Calculated properties

formula; space group; system; method; remark; result
YScGa₄N₆; #8; ε_biax = +1.2% in the (001) plane; DFT (PBE); -; "lattice parameter a 5.930 Å; unit-cell parameter b 10.30 Å; cell parameter along the c axis 5.212 Å; density 5.183 g cm⁻³; mean nearest-neighbour distance 2.013 Å; shortest Y–X distance (X in the first shell) 2.259 Å"
MgSnO₂; #129; -; DFT-LDA; doubtful: it includes the strain energy of another functional's geometry; formation energy per atom -2.01 eV/atom